First-principles data

According to HSE06, the (010) surface of MgCd4Se5 [Cm] (4.3 Å film) has a computed E$_{gap}$ of 2.98 eV.
According to r2SCAN, substitutional Cu on the Au site (Cu$_\text{Au}$) in Pd$_5$AuIn$_4$ [No. 123] (1/4 substitution) has a N(E) within ~0.4 eV of E$_F$ of 0.318 states/eV per atom.
At the r2SCAN level, Zr$_2$WMoS$_8$ [No. 6] shows a N(E) within ~0.4 eV of E$_F$ of 0.517 states/eV per atom.
At the HSE06 level, BaInAs [No. 62] (remark: doubtful: it includes the strain energy of another functional's geometry) shows a formation energy from the elements of -0.94 eV/atom.
At the r2SCAN level, Fe$_4$Pd$_5$ [No. 139] shows a density of 10.02 g cm⁻³ and an average distance from Pd to its 12 nearest neighbors of 2.713 angstrom.
According to LDA, substitutional Sb on the S site (Sb$_\text{S}$) in Ga$_2$SeS [No. 160] (1/7 substitution) (remark: doubtful: it includes the strain energy of another functional's geometry) has an energy of substitution of 1.96 eV.
According to GAM, a neutral S vacancy in MgZnS2 [P-4m2] (under +1.5% of biaxial strain in the (001) plane, 32-atom cell, from the pure elements) (remark: doubtful) has an E$_f$ of 3.77 eV.
At the r2SCAN level, Ga substituting for Sn (site 2 of 2) in SnTaO3 [C2] (1 in 6) shows a lattice constant a of 5.301 angstrom, a lattice parameter b of 9.181 angstrom, a c of 6.988 angstrom, an avg. dopant–NN distance (2 neighbors) of 2.226 angstrom and a change in average atomic volume of -1.042 %.
At the PBEsol level, substitutional Y on the Ti site (Y$_\text{Ti}$) in TiCoSi [No. 157] (1/9 substitution) shows a N(E) within ~0.4 eV of E$_F$ of 0.713 states/eV per atom.
According to r2SCAN+rVV10, Rh$_4$NiIn$_5$(101) surface [No. 123] (thickness t = 9.2 Å) has a work function φ of 4.05 eV.
At the HSE03 level, Tl$_2$ZrSe$_3$(010) surface [No. 11] (thickness t = 8.0 Å) shows an ionization potential of 5.71 eV.
At the HSE06 level, Br substituting for S (2-fold site) in RbFeS2 [C2/m] (1 in 20) (remark: doubtful) shows a computed largest energy gap near the Fermi level of 1.697 eV and a computed electronic gap between occupied and empty levels of 1.697 eV.